Relaxed structures from a DFT study of Zn on Al's site next to a vacancy of N in AlN (P63mc)

They can include metastable forms, forms that only their symmetry keeps from distorting, and reference structures, such as a clean host or a free molecule. Many lattices were held, and may come from another functional. Learned potentials proposed many of the starting structures, and made any amorphous part.

A supercell with the defect (79 Al, 79 N and 1 Zn atoms, charge +1, net moment 1 μB), relaxed in HSE06:
159
Lattice="-12.4285 0 0 6.2142 -5.3817 9.9579 -1.5536 13.4542 0" pbc="T T T"
Al -9.319 1.796 0.006
Al -6.217 1.794 0.001
Al -10.869 4.486 0.004
Al -7.776 4.479 0.008
Al -4.67 4.465 0
Al -12.422 7.173 0.005
Al -6.233 7.175 0.004
Al -10.856 9.872 0.002
Al -12.415 12.575 -0.001
Al -9.314 12.555 0
Al -3.116 12.577 0.006
Al -3.11 7.014 0.058
Zn -4.793 9.946 0.065
Al -1.417 9.952 0.061
N -10.879 -0.904 1.897
N -7.765 -0.903 1.9
N -4.653 -0.899 1.901
N -1.55 -0.895 1.903
N -9.321 1.794 1.918
N -6.211 1.793 1.902
N -3.106 1.797 1.898
N 0 1.795 1.898
N -10.872 4.485 1.914
N -7.771 4.481 1.919
N -4.658 4.492 1.897
N -1.555 4.491 1.893
N -9.32 7.179 1.897
N -6.212 7.174 1.902
N -3.103 7.18 1.899
N -0.002 7.179 1.897
N -10.878 9.865 1.897
N -7.761 9.862 1.898
N -1.554 9.862 1.901
N -4.644 9.858 2.026
Al -10.881 0.893 2.482
Al -7.759 0.89 2.482
Al -4.656 0.894 2.488
Al -1.556 0.9 2.488
Al -9.322 3.586 2.501
Al -6.208 3.584 2.483
Al -3.107 3.587 2.487
Al -0.004 3.585 2.48
Al -10.87 6.287 2.48
Al -7.768 6.286 2.482
Al -4.675 6.278 2.506
Al -1.539 6.274 2.503
Al -9.315 8.974 2.488
Al -6.212 8.967 2.511
Al -3.109 8.972 2.522
Al 0.014 8.964 2.506
Al -10.872 11.661 2.491
Al -7.759 11.657 2.487
Al -4.655 11.664 2.512
Al -1.561 11.676 2.506
N -9.322 -1.792 4.391
N -6.21 -1.794 4.391
N -3.105 -1.783 4.41
N -0.003 -1.797 4.396
N -7.76 0.89 4.386
N -4.659 0.898 4.391
N -1.555 0.897 4.387
N 1.546 0.887 4.382
N -9.324 3.589 4.449
N -6.204 3.587 4.386
N -3.108 3.587 4.385
N -0.012 3.586 4.377
N -7.764 6.29 4.383
N -4.657 6.282 4.397
N -1.554 6.28 4.388
N 1.549 6.294 4.378
N -9.322 8.977 4.386
N -6.22 8.967 4.41
N -3.091 8.961 4.411
N 0 8.976 4.392
Al -9.323 1.752 4.933
Al -7.734 4.507 4.934
Al 1.512 4.51 4.936
Al -7.762 -0.907 4.975
Al -4.659 -0.896 4.984
Al -1.555 -0.893 4.989
Al 1.551 -0.906 4.981
Al -6.207 1.79 4.972
Al -3.106 1.792 4.978
Al -0.007 1.79 4.969
Al -4.652 4.486 4.979
Al -1.562 4.485 4.976
Al -9.32 7.187 4.969
Al -6.211 7.183 4.987
Al -3.103 7.175 4.997
Al -0.006 7.185 4.981
Al -7.768 9.869 4.984
Al -4.658 9.869 4.974
Al -1.552 9.867 4.998
Al 1.556 9.868 4.982
N -6.214 -3.585 6.884
N -3.104 -3.588 6.881
N 0.001 -3.586 6.891
N 3.108 -3.588 6.881
N -7.768 -0.896 6.88
N -4.661 -0.894 6.886
N -1.552 -0.896 6.887
N 1.553 -0.898 6.882
N -6.216 1.796 6.878
N -3.107 1.795 6.881
N 0 1.788 6.863
N 3.105 1.778 6.867
N -7.756 4.494 6.868
N -4.664 4.485 6.879
N -1.56 4.489 6.867
N 1.53 4.5 6.857
N -9.315 7.18 6.863
N -6.214 7.173 6.887
N -3.107 7.174 6.891
N -0.006 7.181 6.869
Al 3.096 3.594 7.079
Al -6.21 -1.794 7.468
Al -3.106 -1.795 7.469
Al -0.004 -1.794 7.474
Al 3.107 -1.796 7.466
Al -7.757 0.891 7.454
Al -4.656 0.896 7.468
Al -1.555 0.895 7.472
Al 1.536 0.892 7.456
Al -6.205 3.583 7.456
Al -3.105 3.589 7.465
Al -0.021 3.578 7.465
Al -7.773 6.297 7.458
Al -4.658 6.28 7.471
Al -1.551 6.278 7.471
Al 1.553 6.305 7.466
Al -6.21 8.976 7.465
Al -3.108 8.971 7.474
Al 0 8.971 7.474
Al 3.109 8.974 7.469
N -0.08 3.525 9.322
N 1.569 6.383 9.323
N -4.658 -4.48 9.371
N -1.556 -4.485 9.377
N 1.549 -4.469 9.371
N 4.672 -4.468 9.369
N -6.208 -1.787 9.371
N -3.11 -1.797 9.376
N -0.006 -1.791 9.376
N 3.107 -1.787 9.368
N -4.665 0.9 9.372
N -1.56 0.88 9.374
N 1.552 0.901 9.36
N 4.662 0.902 9.359
N -6.221 3.586 9.36
N -3.12 3.585 9.364
N -7.772 6.281 9.362
N -4.663 6.277 9.372
N -1.549 6.277 9.371
Al -6.21 -3.582 9.956
Al 3.108 -3.589 9.955
Al 4.668 -0.918 9.956
Al -3.105 1.794 9.954
Al -1.559 4.477 9.953
Al 0.004 7.19 9.955
